Simulation summary

Q: What does PBE give for a (11-20)-oriented trigonal Al4PBi2Sb surface in P3m1, trigonal (10.8 Å thick)?
A: The E_surf is 0.3 J/m².

Task: estimate the PBE result for a (110)-oriented zinc-blende CdTe surface (11.3 Å thick).
Answer: E_surf 0.2 J/m²

Task: estimate the r²SCAN result for a (001)-oriented cotunnite HfO2 surface (6.5 Å thick).
Answer: E_surf 1.1 J/m²

Task: estimate the PET-MAD-S 1.6 (machine-learned potential) result for a (11-20)-oriented rhombohedral GaInNAs surface in R3m, rhombohedral (5.6 Å thick).
Answer: E_surf 0.2 J/m²